First-principles data

According to HSE06 hybrid DFT, orthorhombic Mo<sub>5</sub>Hf [Cmmm, orthorhombic] has a lowest optical phonon frequency at Γ (imaginary shown as negative) of 154.7 cm^-1.
At the HSE06 hybrid DFT level, tetragonal Ir<sub>4</sub>LaCaAs<sub>4</sub> [P4/mmm, tetragonal] (+4.5% (001) biaxial strain, out-of-plane dimension fixed) shows a mean density of states in a window of roughly ±0.2 eV centred on E<sub>F</sub> of 0.357 states/eV per atom.
According to DFT (PBEsol), rhombohedral KF<sub>2</sub>H [R-3m, rhombohedral] has a static ε<sub>r</sub> of 4.5.
At the r2SCAN meta-GGA level, hexagonal Hg<sub>3</sub>Ru<sub>2</sub>Y [P6/mmm, hexagonal] (at the lattice parameters of YRu<sub>2</sub>Zn<sub>3</sub>) shows a second-order elastic constant C<sub>13</sub> of 259.1 GPa, a second-order elastic constant C<sub>33</sub> of 599.2 GPa, a second-order elastic constant C<sub>44</sub> of 115.8 GPa, a largest atomic spin magnetic moment of 0.773 μ_B, a ν (Hill average) of 0.375 and a polycrystalline longitudinal sound velocity of 5.518 km/s.